Computed values

crystal	space group	system	method	lowest zone-centre optic mode frequency (negative when imaginary) [cm⁻¹]
ordered Sn0.25Si0.75	P-3m1, no. 164	-	PET-OMat-S (machine-learned potential)	48.45
B1 gallium nitride	-	(001) in-plane biaxial strain of -1.5%	SevenNet-0+D3(BJ) (machine-learned potential)	-145.6
wurtzite boron phosphide	P63mc, no. 186	(0001) in-plane biaxial strain of -0.5%	SCAN	243.5
AuAgTe4	P2/c, no. 13	uniaxial strain ∥ [010]: +1.5%	r²SCAN	41.68